SrNiGe (C2/m, No. 12) / r2SCAN meta-GGA / energy of formation: -0.55 eV per atom
C13H14FeO5 (P-1) / r²SCAN+rVV10 / energy of formation: -0.32 eV per atom
La2Ni3Zn2 (C2/m) / r2SCAN meta-GGA / energy of formation: -0.32 eV per atom
BaCu<sub>4</sub>Ga<sub>4</sub> (I4/m, No. 87) / r2SCAN meta-GGA / energy of formation: -0.21 eV per atom